[DFT (r2SCAN)] InGaZnO4 in the amorphous phase, Ga atom (bonded to 4 O; 2.69 Å from the defect) at interstitial H (charge -1; as a hydroxyl; nearest metals Zn at 2.6 Å, Ga at 2.7 Å, In at 2.7 Å, Zn at 2.8 Å and Ga at 2.8 Å) (remark: not checked against measurements; a learned potential made the glass; metals trap two of the electrons, and in HSE06 such forms are almost never as stable as charge +1; without the cell's charged background, about 0.2 eV higher per unit of positive charge; with the core hole its sign may differ): initial-state Ga 1s binding-energy shift (relative to its element's mean in the defect-free film) = 0.12 eV, initial-state Ga 1s binding-energy shift (relative to the same atom without the defect) = -0.06 eV